Simulation summary

| Formula | Symmetry | Case | Functional | γ_surf [J/m2] |
|---|---|---|---|---|
| SrLaAgSeS2(010) | Cmcm, orthorhombic | Sr termination above 2 S | r2SCAN+rVV10 | 0.70 |